compound & space group & measured & theory & result \\
\hline
tetragonal V4Fe2O13 & P4/m, no. 83 & - & r²SCAN+U & max. atomic moment 3.66 μB; magnetization 0.00 T; FM stabilisation energy against the most favourable competing order -192 meV per magnetic atom \\
rhombohedral MnRa2Cl6 & R-3, no. 148 & - & r²SCAN+U & V/N 27.9 A^3/atom \\
NiRe2O6 & P21/c & - & DFT-r2SCAN & formation enthalpy -1.58 eV atom⁻¹ \\
orthorhombic SrLi2H4 & Cmmm, no. 65 & - & DFT-r2SCAN & r2SCAN high-frequency relative permittivity 3.43 \\
cubic ReLaRa2O6 & Fm-3m, no. 225 & - & PBE0 & net spin moment 0.00 μB/atom \\
monoclinic Gd2RbF7 & C2/m, no. 12 & - & DFT-PBE & calculated Eg (direct) 4.10 eV \\
hexagonal CaRbSb & P-6m2, no. 187 & - & r²SCAN+rVV10 & calculated Eg (direct) 0.59 eV \\
trigonal Mn2TeO6 & P-31c, no. 163 & Mn2TeO6 (trirutile, P42/mnm): density 5.72 g/cm³ (powder, X-ray density) & r²SCAN+rVV10 & ρ_calc 5.63 g/cm^3; energy relative to the most stable decomposition products 52 meV/atom; atomization energy per atom 4.65 eV atom⁻¹ \\
tetragonal YbCaAs & I4/mmm, no. 139 & - & r²SCAN+rVV10 & formation enthalpy -1.09 eV atom⁻¹ \\
orthorhombic MnNi2O4 & Cmmm, no. 65 & - & r²SCAN+U & calculated VBM–CBM gap 2.05 eV \\
antiperovskite PdFe3N & - & - & DFT-r2SCAN & max. atomic moment 2.70 μB; magnetization 1.80 T; magnitude of the spin polarisation of the Fermi-level density of states 80 %; FM stabilisation energy against the most favourable competing order 115 meV per magnetic atom \\
Ni2Pd4As3 & Amm2 & - & DFT-r2SCAN & bulk modulus B0 155 GPa \\